DFT results

We ran r2SCAN on LaCoC2 in Cc and found that its plasma frequency is 0.41 eV, its rms Fermi velocity is 1.22 ×10⁵ m/s, its resistivity times mean free path is 378 ×10⁻¹⁶ Ω m², its lowest plasma frequency is 0.29 eV, its highest plasma frequency is 0.51 eV and its resistivity times mean free path along best axis is 256 ×10⁻¹⁶ Ω m².
We ran r2SCAN on La2PdSn2 in C2/m and found that its plasma frequency is 1.95 eV, its rms Fermi velocity is 2.62 ×10⁵ m/s, its resistivity times mean free path is 37.5 ×10⁻¹⁶ Ω m², its lowest plasma frequency is 1.68 eV, its highest plasma frequency is 2.31 eV and its resistivity times mean free path along best axis is 27.5 ×10⁻¹⁶ Ω m².